DFT results

1. bare TiN (100) substrate, C atom (bonded to 2 H and 2 C) of intact adsorbed Si(nPr)Cl3, 0.86 nm⁻² coverage: RPBE ΔSCF on r2SCAN+rVV10 geometries (remark: not checked against measurements; at best metastable, as a reacted form is lower; a bond of the surface opens; the hole is probably overscreened in this small cell) core-level C 1s binding-energy shift (relative to C bonded to 2 H and 2 C in gaseous Si(nPr)Cl3, after adding the adsorbate-free surface's work function) -2.49 eV
2. HfSiO4 (I41/amd), Al on Si's site, charge 0, spin 1/2, about Cs symmetry, nucleus: Hf with 8 O at 2.09 to 2.35 Å, 2.35 Å from the atom with the most spin: r2SCAN on HSE06 geometries (remark: a lower, rearranged state exists) site spin magnetisation (Voronoi-cell integration) -0.009 electrons
3. otherwise H-covered silicon(001)-2×1, strained by +1.5% in-plane, reaction Cl* + H* → HCl(g) (recombinative desorption) at the two atoms of one dimer (Si-Cl and Si-H), A = 2.44 nm² per surface cell: r2SCAN+rVV10 (remark: this method missed its lab check on barriers; a bare dimer is flat rather than buckled in some state; no saddle was found; on this stretched face a flat dimer may be lower) E_act 3.06 eV
4. the transition state of the gas-phase abstraction ReF6 + H → ReF5 + HF, triplet path: ωB97X-D3(BJ) imaginary-mode wavenumber (magnitude) 1435 cm^-1, Re–H distance for the extra bond between the two reactants 2.92 angstrom, Re–H Mayer BO (additional inter-reactant bond) 0.18, net charge of the first reactant fragment from Hirshfeld population analysis -0.10 e, spin density summed over the first reactant's atoms 1.32
5. Ru(0001) bearing 4.0 terrace Cl per nm², etch step *RuOCl2 + *Cl → RuOCl3(g) (the Ru is an adatom, and takes Cl from the terrace), surface area of 1.01 nm² per cell: r2SCAN+rVV10 (remark: not checked against measurements; the open-shell product is less sure) reaction energy with the separated products as the final state 6.06 eV, desorption energy of the product molecule 5.64 eV, desorption energy of the gas-phase product from its most stable adsorbed configuration found 6.13 eV
6. amorphous SiO2 network, reaction Si-O + CH3OH → Si-OCH3 + H-O of one molecule with one Si-O bond, single reaction site picked for a low TS: breaking bond 1.64 Å, first shell of attacked Si 4 O, first shell of leaving O 2 Si, angle at leaving atom 128°: transition-state theory on r2SCAN+rVV10 (remark: not checked against measurements; a learned potential made the glass; may be several orders of magnitude too high; no tunnelling or back reaction) log10 of the rate constant in s⁻¹ from the pre-reaction complex at 25 °C 5.8, common logarithm of the rate per bond in s⁻¹ at sorption equilibrium with 1 bar of gas at 25 °C 1.3
7. Pbcn HfO2 doped with V on 12.5% of cation sites, charge-compensated by vacancies on 3.12% of cation sites, relaxed lattice parameters and positions (zero stress), one Hf27V4O64 SQS, no configurational averaging: HSE06 on r2SCAN+rVV10 geometries (remark: not checked against measurements) calculated band gap (counting any defect levels) 3.62 eV
8. CO adsorbed on the Si-terminated TaSi2(10-12) surface: r2SCAN+rVV10//rev-vdW-DF2 (remark: the same calculation in rev-vdW-DF2 missed its lab check) surface binding energy of the adsorbate, Eb (negative if bound) -1.49 eV, E_form (ref. CH4(g), H2O(g), H2(g)) 1.58 eV
9. gas-phase reaction e + SI → S⁺ + I + 2e: B2GP-PLYP-D3(BJ)//ωB97X-D3(BJ) (remark: not checked against measurements) thermodynamic threshold energy at 0 K 12.36 eV
10. atomic Br adsorbed on Ir(111), with a quarter layer of O in fcc hollows (2×2), adsorbate density 0.98 nm^-2: RPBE (remark: not checked against measurements) adsorption energy, negative when adsorption is favourable -2.08 eV, adsorption energy per half Br2 molecule consumed, free Br2 as reference -0.96 eV
11. bare h-La2O3(0001), surface O atom (bonded to 3 La, and to Si of the adsorbate; 0.5 Å above the adsorbate-free surface's top heavy atom) beside the adsorbed product of the step SiMe3(NMe2) → SiMe3* + NMe2*, 0.83 nm⁻² coverage: r2SCAN ΔSCF on r2SCAN+rVV10 geometries (remark: its lab check passed, but had no case like this; the substrate's O line converged slowly; the product may have lower forms) O 1s initial-state shift vs. the substrate line 1.22 eV
12. O vacancy close to the interface between SiO2 and the underlying Si3N4, 5.1 Å deep in the a-SiO2 layer measured from interface 1, bonded to 2 Si: DFT-HSE06 (remark: one site in one model; shallow levels aren't counted; includes a wider rearrangement of the stack) stable charge state at the VBM of amorphous Si3N4 2 e, equilibrium charge state at EF = EC in a-Si3N4 0.00 e
13. reaction Ti(C6H6)2* → Ti(cyclo[CCHCHCHCHCH])(C6H6)* + H* on Al-terminated Al3Ti(110): harmonic transition-state theory on rev-vdW-DF2 (remark: this method missed its lab check on barriers; the barrier may be too low, as DFT didn't follow the whole path) log10 of the forward rate coefficient in s⁻¹ at 200 °C 6.1, log10 of the forward rate coefficient in s⁻¹ at 300 °C 7.2, log10 of the forward rate coefficient in s⁻¹ at 400 °C 7.9, 300 °C reverse rate constant per site at unit coverages, log10(k/s⁻¹) 3.0, log10 of the reaction probability per gas-surface collision at 300 °C -3.4
14. the aqueous reaction HF + Si(OH)2(OSiH3)(CH2CH2CH2NH2) → SiF(OH)2(CH2CH2CH2NH2) + SiH3(OH), undissociated molecules at 1 mol/L in pure water, no explicit solvent: r2SCAN-D4/SMD//B3LYP-D4 (remark: checked against only a few measurements; the continuum hydrates HF too weakly) ΔG at 25 °C -30.9 kJ mol⁻¹
15. c-[C(CHCH3)CHCHCHCHCH]* + O* → c-[C(CHCH2)CHCHCHCHCH]* + OH* on Mo(110): harmonic transition-state theory on rev-vdW-DF2 (remark: this method missed its lab check on barriers) log10 of the forward rate constant in s⁻¹ at 200 °C, per site at unit coverages 2.2, log10 of the forward rate constant in s⁻¹ at 300 °C, per site at unit coverages 4.1, log10 of the forward rate constant in s⁻¹ at 400 °C, per site at unit coverages 5.4, 300 °C reverse rate constant per site at unit coverages, log10(k/s⁻¹) 7.9
16. 2H-WSe2 (P63/mmc), interstitial Ag: DD-RSH-CAM (remark: a lower state may be missing; a less sure level; may be too deep; less sure for a partly filled d or f shell; this method missed its lab check) (1+/0) charge transition level above the VBM 1.33 eV, (1+/0) charge transition level below the CBM 0.18 eV
17. shorted metal-ferroelectric-metal structure of Pca2_1 Hf0.5Zr0.5O2(001) with Rh(110) as top and bottom electrodes, monodomain ordered-alloy ferroelectric 8 cation layers thick, fcc Rh constrained to its in-plane lattice, abrupt interfaces, polarization with respect to Fm-3m fluorite: TASK on r2SCAN+rVV10 geometries (remark: the same calculation in r2SCAN+rVV10 missed its lab check; includes any change in the interface's bonding) ΔφBn on switching P from pointing toward the electrode to pointing away from it -0.14 eV
18. vapor-phase elimination of atomic Cl from SnCl4(NH3) to give SnCl3(NH3): ωB97M-V//ωB97X-D3(BJ) (remark: not checked against measurements) energy required to break the bond at T = 0 K 3.42 eV
19. gaseous Se(OMe)2, name: dimethoxoselenium: ωB97M-V//ωB97X-D3(BJ) (remark: not checked against measurements; spin-contaminated) VDE (anion) 2.77 eV
20. H-covered 4H-SiC(0001) with bilayer steps, apart from the reacting sites, reaction CH3Cl(g) → CH3* + Cl* (dissociative adsorption; CH3 goes to the C atom and Cl to the Si atom) at an atom of a step's edge and a top atom bonded to it (bare C and bare Si), A = 2.62 nm² per surface cell: r2SCAN+rVV10 ZPE(TS) − ZPE(adsorbed state) -0.11 eV, ZPE correction to the transition state energy, referenced to the separated reactants -0.06 eV, zero-point correction to E_ads before reaction 0.05 eV, ZPE(product) − ZPE(separated reactants) 0.10 eV
21. S at the Mo(110)/α-Al2O3(0001) coincidence interface with Al-terminated α-Al2O3, energetically preferred interstitial site, solute coverage of one atom per 0.77 nm², surface unit cells matched 11:4, relative rotation 7.1°, 2.4% and -3.9% strain on Al2O3: DFT-r2SCAN (remark: not checked against measurements; an idealized interface, with no sites tried inside the Al2O3; the cell's two interfaces act on each other across the thin layer) solute binding energy relative to a substitutional site in bulk Mo, negative if bound -2.85 eV
22. amorphous Ga-Zn oxide (Ga:Zn = 1:2), Ga atom (neighbours O at 1.82, 1.83, 1.87 and 1.87 Å; nearest metal Zn at 2.95 Å; 4.27 Å from the defect) at an O vacancy (charge +1; the missing O was bonded to 1 Ga and 3 Zn; nearest metals Ga at 1.7 Å, Zn at 1.8 Å, Zn at 2.6 Å, Zn at 2.6 Å and Zn at 3.5 Å): HSE06 on r2SCAN geometries (remark: a learned potential made the glass; this form is never the stable one in HSE06) s-like net spin within the atom's PAW radius 0.002 electrons, p contribution to the atom's net spin in its projector augmented-wave (PAW) sphere 0.003 electrons, d-projected spin population within the atomic PAW sphere 0.001 electrons
23. self-trapped holes (a peroxide at charge +2) in amorphous In-Ga oxide (In:Ga = 2:1), on atoms within a few Å of an O site at the top of the valence band, originally bonded to Ga at 1.88 Å, In at 2.09 Å, In at 2.55 Å: HISS (remark: a learned potential made the glass; not checked against measurements, and a related check on crystals missed; a single hole may be bound too weakly; one site in one model) effective two-electron correlation energy (U_eff) -0.72 eV
24. H-occupied O vacancy in amorphous Ga-Zn oxide with Ga:Zn = 1:5: DD-PBE0 (remark: a learned potential made the glass; not checked against measurements) standard deviation among sites of the energy per H to fill the vacancy from gaseous H2, empty vacancy at q = 0, filled vacancy at q = +1, Fermi level at the conduction band edge 0.28 eV, standard deviation among sites of the energy per H to fill the vacancy from gaseous H2, empty vacancy at q = +2, filled vacancy at q = +1, Fermi level at the conduction band edge 0.52 eV
25. reduced-density amorphous InGaZnO4 (ρ = 5.24 g cm⁻³), In atom (bonded to 5 O at 2.02 to 2.37 Å), sample 5, generated by quenching, no defect introduced: HSE06 on r2SCAN geometries (remark: such values missed their lab check, which had only other elements; a learned potential made the glass) ¹¹⁵In quadrupolar coupling constant C_Q -291 MHz
26. amorphous phase of In-Ga-Zn-O with 10:1:1 cation stoichiometry, O atom (neighbours In at 2.03 Å (which has 4 O), In at 2.15 Å (5 O), In at 2.36 Å (6 O); 1.37 Å from the defect) at an O vacancy (charge +2; the missing O was bonded to 3 In; nearest metals In at 2.1 Å, In at 2.3 Å, In at 2.5 Å, In at 2.9 Å and In at 3.4 Å), 1 eV broadening applied, energy calibrant: measured ZnO peak: r2SCAN with half a core hole (remark: not checked against measurements; a learned potential made the glass) O K-edge absorption intensity at the top of peak 1 of 2 (as a cross section) 1.21 Mb, σ_peak (O K-edge, 2nd of 2 peaks) 0.50 Mb
27. polar orthorhombic (Pca21) ZrO2 with Y on 3.12% of the cation sites and Ta on 3.12% of the cation sites, unstressed, one Zr30YTaO64 SQS, uniform polarization inversion, SA-type oxygen displacement across the cation planes, Pbcm structure on the path: DFT-r2SCAN (remark: the same calculation in r2SCAN+rVV10 missed its lab check; real films switch at far lower fields) forward-switching intrinsic Ec, from the steepest gradient of the energy–polarization path 14.8 MV/cm, intrinsic Ec from the steepest slope of the path (backward) 15.0 MV/cm
28. orthorhombic germanium(II) selenide, interstitial copper: DD-RSH-CAM (remark: a lower state may be missing; this method missed its lab check) highest stable defect charge state 1 e, lowest stable charge state -1 e
29. gas-phase reaction Ta(NtBu)(NEt2)3 + NH3 → Ta(NtBu)(NH2)(NEt2)2 + HNEt2: transition-state theory on r2SCAN-D4//PBE0-D3(BJ) (remark: not checked against measurements; the barrier from the reactants' complex may be much higher) base-10 logarithm of the per-molecule reaction rate in s⁻¹ at 200 °C and p(co-reactant) = 100 Pa -2.0, base-10 logarithm of the per-molecule reaction rate in s⁻¹ at 300 °C and p(co-reactant) = 100 Pa -1.4, base-10 logarithm of the per-molecule reaction rate in s⁻¹ at 400 °C and p(co-reactant) = 100 Pa -0.9
30. amorphous phase of In-Ga-Zn-O with 1:3:6 cation stoichiometry, hydroxyl's H at interstitial H (charge +1): HSE06 on r2SCAN geometries (remark: such values missed their lab check, which had only other elements; a learned potential made the glass; some sites aren't minima in HSE06; some sites include a lasting rearrangement of the glass) avg. absolute ²H QCC (C_Q, 15 sites) 0.231 MHz, min. absolute ²H QCC (C_Q, 15 sites) 0.136 MHz, ²H C_Q magnitude (max. of 15 sites) 0.308 MHz, standard deviation (1σ) of the magnitude of the ²H quadrupolar coupling constant C_Q over 15 sites 0.060 MHz, average absolute value of C_Q(²H) across the 3 O–H sites whose O has 1 Ga and 1 Zn bonded neighbors 0.258 MHz, average absolute value of C_Q(²H) across the 3 O–H sites whose O has 1 In and 2 Zn bonded neighbors 0.212 MHz
31. Si–Si bond breaking by F⁻ attack on Si(OH)3-SiH3 in water (cluster model for Si), 2 additional explicit H₂O, etchant at 1 mol L⁻¹, associative reaction path: r2SCAN-D4/SMD//B3LYP-D4 (remark: this method missed its lab check; B3LYP-D4 and ωB97M-V disagree, so the saddle may be misplaced) largest free energy barrier at 25 °C measured from the reactants or any preceding minimum 42.6 kJ mol⁻¹, base-10 logarithm of the per-bond Eyring rate in s⁻¹ at 25 °C and an etchant concentration of 1 mol L⁻¹ 5.3
32. monoclinic gallia, copper-on-gallium substitution, charge -1, spin 1/2, on the Ga site with 6 O at a mean 2.00 Å, about C1 symmetry, nucleus: O with 2 Ga at 1.82 Å and 1 Cu at 1.95 Å, 1.95 Å from the atom with the most spin: DFT-HSE06 ¹⁷O Fermi contact term -58.9 MHz, ¹⁷O axial hyperfine parameter b with A∥ = a + 2b -8.32 MHz, ¹⁷O CQ 6.91 MHz, electric field gradient asymmetry parameter 0.06, site spin magnetisation (Voronoi-cell integration) 0.047 electrons, spin-up minus spin-down s occupation in the atom's PAW sphere 0.007 electrons